Task: estimate the r2SCAN+rVV10 result for HCHO adsorbate on a hydroxylated monoclinic ZrO2(-111) surface with a bridging OH coverage of 4.5 per nm² (molecular adsorption, coverage 0.75 nm⁻²) (remark: a bond of the surface opens).
Answer: shortest O-Zr bond length between adsorbate and surface 2.08 Å, shortest C-O bond length between adsorbate and surface 1.48 Å, largest change in C-O bond length on adsorption 0.154 Å and largest change in C-H bond length on adsorption -0.015 Å